Calculated properties

With r2SCAN+rVV10, we obtain for Sr2FeH6 [Fm-3m] a mean atomic volume of 11.1 Å³ per atom.